Computed values

the monoclinic Ga4BNP4(010) surface (Cm, No. 8) (7.2 Å slab) was studied in r2SCAN+D3(BJ)-ATM, where its VBM depth below vacuum equals 5.36 eV.